First-principles data

| compound | symmetry | case | functional | remark | result |
|---|---|---|---|---|---|
| wolframite-type ScTaO4 | - | point defect Cu_{Sc}, 1 in 4 | PET-OMat-S (machine-learned potential) | - | substitution energy 8.95 eV |
| TiIrGe | Pnma, #62 | point defect Ti_{Ge}⁰, 24-atom cell, from the pure elements | GGA-PBEsol | - | formation energy 1.09 eV |
| CoAg3Cu2 | C2/m | (110) surface, 10.3 Å film | GGA-PBEsol | - | calculated band gap 0.00 eV |
| KTl | - | film, in (11-20) orientation,, about 11 Å thick | r²SCAN | - | work function 2.49 eV |
| CaZnAsH | R-3m | (11-20) surface, 8.2 Å film | HISS | - | calculated smallest direct gap 2.405 eV |
| YAlGeO5 | Pbam | Sn substituting for Al, 1 in 4 | r²SCAN | - | substitution energy 7.33 eV |
| RhNiCu4(110) surface | P4/mmm, #123 | 3.6 Å film | LDA | - | spin polarisation near the Fermi level -42.71 %; largest spin moment on one atom 0.462 μB |
| Pt5Cu6Zn | Immm, #71 | - | PET-OMat-S (machine-learned potential) | without LO-TO splitting | highest zone-center phonon frequency 221 cm-1 |
| Pd3NiSi4 | Pm, #6 | point defect Ni_{Pd}⁰ (site 3 of 3), 32-atom cell | r²SCAN | - | mean outward shift of the defect site's first shell of neighbours -0.057 Å; largest shift of a host atom 0.114 Å |
| SrAl2H2 | P-3m1 | (11-20) surface, 13.5 Å film | HSE06 | doubtful: it includes the strain energy of another functional's geometry | surface energy 1.20 J/m2 |
| RbCl2F | Cm, #8 | - | HISS | - | mean electron effective mass 1.08 m_e |
| Y2SiS | I41/amd, #141 | - | GGA-PBEsol | - | density of states within about 0.4 eV of the Fermi level 0.290 states/eV per atom; shear modulus (Hill average) 52.41 GPa; Young's modulus (Hill average) 129.7 GPa; elastic constant C11 203.2 GPa; elastic constant C12 23.94 GPa; elastic constant C13 21.76 GPa |
| Ag3Te | Pm-3m | Au substituting for Ag, 1 in 24 | MS-PBEl | doubtful: it includes the strain energy of another functional's geometry | substitution energy 0.11 eV |
| AgSn2TeSe3 | R-3m, #166 | point defect N_{i}⁰, 28-atom cell | r²SCAN+SOC | - | density of states within about 0.4 eV of the Fermi level 0.266 states/eV per atom |
| RbKCaH4(100) surface | I4mm, #107 | 4.4 Å film | HSE12s | doubtful: it includes the strain energy of another functional's geometry | surface energy 0.26 J/m2 |
| Ca2SCl2 | R-3m | - | sX-LDA | - | calculated smallest direct gap 4.962 eV |
| K3LaBr6 | R-3 | (11-20) surface, 16.5 Å film | rev-vdW-DF2 | - | ionization energy 6.28 eV |
| Cu5Pt3Ni6 | Cm, #8 | - | r²SCAN | doubtful | formation energy -0.01 eV/atom |
| Ni2AgIn3 | Cmmm, #65 | point defect Zn_{Ag}, 1 in 6 | r²SCAN+rVV10 | - | density of states within about 0.4 eV of the Fermi level 0.425 states/eV per atom |
| Mg3SnSe4 | I-42m | Pb substituting for Sn, 1 in 5 | HSE06 | doubtful: it includes the strain energy of another functional's geometry | substitution energy -0.58 eV |
| lizardite-1T (Mg3H4Si2O9) | - | 2D sheet, 1 layer | vdW-DF3-opt1 | - | calculated smallest direct gap 3.141 eV |
| Pt3TiTeSe7 | Cm, #8 | 2D sheet, 2 layers | HSE06+D3(BJ) | - | calculated smallest direct gap 1.138 eV |
| AgSi2Bi2As | Cc, #9 | - | OFR2 | doubtful: it includes the strain energy of another functional's geometry | energy of mixing from AgSi2As3 and AgSi2Bi3 in the Cc structure 38.42 meV/atom |
| In2Ga3AsSb4 | Imm2, #44 | - | PET-OMAD-S (machine-learned potential) | - | elastic Debye temperature 220.0 K |